Calculated properties

compound, case, functional, remark, result
low-cristobalite SiO2(101) carrying 4.9 single (Q³) SiOH groups per 100 Å², "reaction O-SiH2(SiH3)* + H2O → O-SiH2(OH)* + SiH4 (co-reactant's ligand exchange; following O-H* + Si3H8 → O-SiH2(SiH3)* + SiH4; the grafted Si is bonded to one O of the surface), in-plane supercell area of 1.63 nm²", r2SCAN+rVV10, -, length of the new Si-O bond in the product 1.64 Å
hydroxylated α-Al2O3(0001) (15.3 bridging OH nm⁻²), "reaction O-H* + SiHMe3 → O-SiMe3* + H2 (first ligand exchange), in-plane supercell area of 1.37 nm²", r2SCAN+rVV10, -, length of the new Si-O bond in the product 1.73 Å
"Si0.5Ge0.5(100) with Si–OH and Ge–H on every dimer, alternating between the two sides of the row", "etch step (*Ge)2(*GeH)Si(OH) + H2O(g) → (*Ge)(*GeH)Si(OH)2 + *GeH (H2O breaking the Si-Ge back bond), at the Si atom initially bonded to one O (1.66 Å) and three Ge (2.38, 2.39, 2.46 Å), 2.39 Å bond cleaved, 1.22 nm² surface cell", r2SCAN+rVV10, one random arrangement of the alloy, length of the new Si-O bond in the product 1.65 Å; length of the new Ge-H bond in the product 1.54 Å
bare HfO2(-111) in the monoclinic phase, "reaction SiMe3(NHSiMe3) → SiMe3* + NHSiMe3* (dissociative adsorption), in-plane supercell area of 1.31 nm²", r2SCAN+rVV10, -, length of the new Si-O bond in the product 1.66 Å; length of the new N-Hf bond in the product 2.45 Å
"amorphous Si2N2O with 1.7 NH2, 3.4 OH and 3.4 NH per nm²", "etch step (*N)(*O)2Si(NH2) + H2O(g) → (*N)(*O)Si(NH2)(OH) + *OH (H2O breaking the Si-O back bond), at the Si that starts bonded to O at 1.63, O at 1.64, N at 1.71 and N at 1.72 Å, whose 1.63 Å bond breaks, 1.18 nm² cell", r2SCAN+rVV10, "its edge-sharing tetrahedra may be unusually reactive; one patch of a glass that a learned potential made; one site of one small amorphous model; the surface is metastable, as it has a lower form", length of the new Si-O bond in the product 1.65 Å; length of the new O-H bond in the product 0.96 Å